With PBE0, we obtain for a complex of fluorine in an interstitial position and hafnium on the silicon site (Fᵢ–Hf(Si)) in α-quartz SiO₂ [P3₂21] (remark: Hf_Si–F_i(+1) can rearrange into a lower defect; Hf_Si–F_i can rearrange into a lower defect; the host may rearrange around Hf_Si–F_i(+1); F_i(+1) can rearrange into a lower defect; F_i can rearrange into a lower defect) a binding energy E_b (> 0 is attractive) for Hf(Si)⁰ + Fᵢ¹⁺ → (Hf(Si)–Fᵢ)¹⁺ of 0.73 eV.
Calculations on a complex of a single vacancy and a substitutional tin atom (V(Si)–Sn(Si)) in diamond cubic Si [Fd3̄m] with HSE06 yield a binding energy E_b (> 0 is attractive) for Sn(Si)⁰ + V(Si)¹⁺ → (Sn(Si)–V(Si))¹⁺ of 1.32 eV, a binding energy E_b (> 0 is attractive) for Sn(Si)⁰ + V(Si)⁰ → (Sn(Si)–V(Si))⁰ of 1.24 eV and a binding energy E_b (> 0 is attractive) for Sn(Si)⁰ + V(Si)¹⁻ → (Sn(Si)–V(Si))¹⁻ of 1.27 eV.
With HSE06, we obtain for a complex of nitrogen on the oxygen site and lanthanum on the zirconium site (N(O)–La(Zr)) in zircon (ZrSiO₄) (remark: La_Zr–N_O(+5) may not be converged; the host may rearrange around La_Zr–N_O(+5); N_O(+5) can rearrange into a lower defect; N_O(+5) may not be converged; the host may rearrange around N_O(+5)) a binding energy E_b (> 0 is attractive) for Fermi level at the valence band maximum of 0.85 eV.
With HSE06, we obtain for a complex of silicon on the gallium site and sulfur on the oxygen site (Si(Ga)–S(O)) in monoclinic Ga₂O₃ (remark: S_O–Si_Ga(+5) has rearranged away from the named sites; S_O–Si_Ga(+5) may not be converged; the host may rearrange around S_O–Si_Ga(+5); S_O(+4) may not be converged; the host may rearrange around S_O(+4)) a binding energy E_b (> 0 is attractive) for S(O)⁴⁺ + Si(Ga)¹⁺ → (S(O)–Si(Ga))⁵⁺ of -1.62 eV.
Calculations on Hf on In's site next to Si on In's site in bixbyite In2O3 [Ia-3] with PBE0 yield a binding energy E_b (> 0 is attractive) for Hf(In)¹⁺ + Si(In)¹⁺ → (Hf(In)–Si(In))²⁺ of -0.06 eV.
Calculations on a complex of hydrogen in an interstitial position and carbon on the oxygen site (Hᵢ–C(O)) in monoclinic ZrO₂ with r2SCAN yield a binding energy E_b (> 0 is attractive) for C(O)²⁺ + Hᵢ¹⁺ → (C(O)–Hᵢ)³⁺ of 0.92 eV, a binding energy E_b (> 0 is attractive) for C(O)⁰ + Hᵢ¹⁺ → (C(O)–Hᵢ)¹⁺ of 1.70 eV, a binding energy E_b (> 0 is attractive) for C(O)²⁻ + Hᵢ¹⁺ → (C(O)–Hᵢ)¹⁻ of 1.60 eV and a binding energy E_b (> 0 is attractive) for C(O)²⁻ + Hᵢ¹⁻ → (C(O)–Hᵢ)³⁻ of -0.28 eV.
Calculations on a complex of a zinc vacancy and an oxygen vacancy (V(Zn)–V(O)) in zincite (ZnO) with r2SCAN yield a binding energy E_b (> 0 is attractive) for V(O)²⁺ + V(Zn)¹⁻ → (V(O)–V(Zn))¹⁺ of 2.02 eV and a binding energy E_b (> 0 is attractive) for V(O)²⁺ + V(Zn)²⁻ → (V(O)–V(Zn))⁰ of 2.61 eV.
Calculations on a complex of oxygen in an interstitial position and a silicon vacancy (Oᵢ–V(Si)) in beta-Si₃N₄ [P6₃/m] with PBE0 (remark: v_Si–O_i(-1) can rearrange into a lower defect; v_Si–O_i can rearrange into a lower defect; v_Si can rearrange into a lower defect) yield a binding energy E_b (> 0 is attractive) for V(Si)¹⁻ + Oᵢ⁰ → (V(Si)–Oᵢ)¹⁻ of 2.36 eV.
Calculations on a complex of gallium on the aluminum site and chlorine on the oxygen site (Ga(Al)–Cl(O)) in α-Al₂O₃ with HSE06 (remark: some electrons of Ga_Al(-2) may be the host's own) yield a binding energy E_b (> 0 is attractive) for Cl(O)¹⁺ + Ga(Al)²⁻ → (Cl(O)–Ga(Al))¹⁻ of 1.92 eV.
Calculations on a complex of strontium on the hafnium site and scandium on the hafnium site (Sr(Hf)–Sc(Hf)) in monoclinic HfO₂ with r2SCAN (remark: the host may rearrange around Sc_Hf–Sr_Hf(0); the host may rearrange around Sr_Hf(+1)) yield a binding energy E_b (> 0 is attractive) for Sc(Hf)¹⁻ + Sr(Hf)¹⁺ → (Sc(Hf)–Sr(Hf))⁰ of 0.91 eV.
Calculations on a complex of antimony on the germanium site and antimony on the germanium site (Sb(Ge)–Sb(Ge)) in rutile GeO₂ with r2SCAN yield a binding energy E_b (> 0 is attractive) for Sb(Ge)¹⁺ + Sb(Ge)¹⁺ → (Sb(Ge)–Sb(Ge))²⁺ of -0.41 eV.
Calculations on a complex of fluorine in an interstitial position and a substitutional sulfur atom (Fᵢ–S(Ge)) in diamond-cubic Ge [Fd3̄m] with HSE06 yield a binding energy E_b (> 0 is attractive) for Fermi level at the valence band maximum of 0.94 eV, a binding energy E_b (> 0 is attractive) for Fermi level in the middle of the gap of 1.10 eV, a binding energy E_b (> 0 is attractive) for Fermi level at the conduction band minimum of 0.45 eV and a binding energy E_b (> 0 is attractive) for neutral pair from neutral constituents of 1.18 eV.
With HSE06, we obtain for a complex of a gallium vacancy and hafnium on the indium site (V(Ga)–Hf(In)) in InGaZnO₄ [P2/m] (ordered mixed crystal) (remark: Hf_In–v_Ga can rearrange into a lower defect; v_Ga can rearrange into a lower defect) a binding energy E_b (> 0 is attractive) for Fermi level at the conduction band minimum of 1.11 eV.
With HSE06, we obtain for a complex of phosphorus on the silicon site and carbon on the silicon site (P(Si)–C(Si)) in zinc-blende SiGe [F4̄3m] (ordered mixed crystal) (remark: C_Si–P_Si(+1) can rearrange into a lower defect; C_Si(0) can rearrange into a lower defect; P_Si(+1) can rearrange into a lower defect) a binding energy E_b (> 0 is attractive) for Fermi level at the valence band maximum of 0.00 eV, a binding energy E_b (> 0 is attractive) for Fermi level in the middle of the gap of 0.00 eV, a binding energy E_b (> 0 is attractive) for Fermi level at the conduction band minimum of 0.00 eV and a binding energy E_b (> 0 is attractive) for neutral pair from neutral constituents of 0.00 eV.
Calculations on F on O's site next to F on O's site in rhombohedral LaAlO3 [R-3c] with HSE06 yield a binding energy E_b (> 0 is attractive) for F(O)¹⁺ + F(O)¹⁺ → (F(O)–F(O))²⁺ of -0.20 eV.
Calculations on a complex of carbon on the nitrogen site and aluminum on the silicon site (C(N)–Al(Si)) in Si₂N₂O [Cmc2₁] with r2SCAN yield a binding energy E_b (> 0 is attractive) for Al(Si)⁰ + C(N)⁰ → (Al(Si)–C(N))⁰ of -0.09 eV, a binding energy E_b (> 0 is attractive) for Al(Si)¹⁻ + C(N)⁰ → (Al(Si)–C(N))¹⁻ of -0.37 eV and a binding energy E_b (> 0 is attractive) for Al(Si)¹⁻ + C(N)¹⁻ → (Al(Si)–C(N))²⁻ of -1.48 eV.
With HSE06, we obtain for a complex of hydrogen in an interstitial position and oxygen on the nitrogen site (Hᵢ–O(N)) in wurtzite GaN [P6₃mc] a binding energy E_b (> 0 is attractive) for O(N)¹⁺ + Hᵢ¹⁺ → (O(N)–Hᵢ)²⁺ of -0.52 eV and a binding energy E_b (> 0 is attractive) for O(N)¹⁺ + Hᵢ¹⁻ → (O(N)–Hᵢ)⁰ of 0.96 eV.
With HSE06, we obtain for a complex of hydrogen in an interstitial position and a boron vacancy (Hᵢ–V(B)) in hexagonal BN (remark: v_B(-3) may not be converged; v_B can rearrange into a lower defect) a binding energy E_b (> 0 is attractive) for Fermi level at the conduction band minimum of 1.72 eV.
Calculations on F on O's site next to Ga on Hf's site in HfZrO4 [Pc] (an ordered alloy) with HSE06 yield a binding energy E_b (> 0 is attractive) for Fermi level in the middle of the gap of 0.47 eV and a binding energy E_b (> 0 is attractive) for neutral pair from neutral constituents of 4.88 eV.
With HSE06, we obtain for a vacancy of Cu next to a vacancy of O in Cu2O [Pn-3m] a binding energy E_b (> 0 is attractive) for V(Cu)¹⁻ + V(O)⁰ → (V(Cu)–V(O))¹⁻ of -0.28 eV.
With r2SCAN, we obtain for a complex of oxygen in an interstitial position and sulfur on the carbon site (Oᵢ–S(C)) in 4H-SiC a binding energy E_b (> 0 is attractive) for S(C)²⁺ + Oᵢ²⁻ → (S(C)–Oᵢ)⁰ of 2.01 eV.
With r2SCAN, we obtain for a complex of carbon on the nitrogen site and boron on the aluminum site (C(N)–B(Al)) in wurtzite AlN (remark: B_Al–C_N(+5) has rearranged away from the named sites; B_Al–C_N(+5) may not be converged; C_N(+4) may not be converged) a binding energy E_b (> 0 is attractive) for B(Al)¹⁺ + C(N)⁴⁺ → (B(Al)–C(N))⁵⁺ of 2.86 eV.
With HSE06, we obtain for a complex of hydrogen in an interstitial position and nitrogen on the oxygen site (Hᵢ–N(O)) in hexagonal La₂O₃ (remark: the host may rearrange around N_O–H_i(+6); N_O–H_i(+6) may not be converged; the host may rearrange around N_O(+5); N_O(+5) may not be converged) a binding energy E_b (> 0 is attractive) for N(O)⁵⁺ + Hᵢ¹⁺ → (N(O)–Hᵢ)⁶⁺ of -0.45 eV.